compound & symmetry & case & theory & remark & result \\
\hline
low quartz (SiO$_{2}$) & - & (0001) biaxial strain, ε = +2.4% & PET-MAD-S 1.6 (machine-learned potential) & - & E$_{strain}$ 4.040 meV atom⁻¹; direction-averaged in-plane stress σ$_{ip}$ (positive for tension) 2.095 GPa \\
Ta5VC2N4 & Cm & - & DFT (r2SCAN) & doubtful: it includes the strain energy of another functional's geometry & formation energy -1.03 eV/atom \\
AgCuAs2S2 & Pmc21 & - & DFT-PBEsol & - & cell volume per atom 20.7 Å3/atom \\
tetragonal Mo$_{4}$FeCoB$_{4}$ (molybdenum iron cobalt boride) & No. 83 & (110) biaxial strain, ε = +2% & MACE-MPA-0 (machine-learned potential) & - & cell volume per atom 10.5 Å3/atom \\